Q: What does DFT-r2SCAN give for CdBe2Se3 in Fdd2?
A: The n (E ∥ a) is 2.465, the index of refraction for b-polarized light is 2.449 and the refractive index for light polarized along the c axis is 2.412.

Task: estimate the DFT-HSE06 result for β′-arsenic(III) telluride.
Answer: equilibrium electron-hole pair density of the undoped crystal at 300 K 7e+13 cm^-3, equilibrium electron-hole pair density of the undoped crystal at 600 K 1.3e+17 cm^-3 and equilibrium electron-hole pair density of the undoped crystal at 900 K 2.6e+18 cm^-3